DFT results

| formula | space group | system | theory | lowest optical-branch frequency at the BZ center (negative for an imaginary mode) [cm^-1] |
|---|---|---|---|---|
| orthorhombic GaRuSc | Cmcm | - | HSE06 | 126.5 |
| orthorhombic BaCu2Si | Pmmn | - | HSE06 | 55.50 |
| cubic Al2CoFe | Fm-3m | under 15 GPa pressure | LDA | 279.5 |
| In5Sn | C2 | - | PBEsol | 29.84 |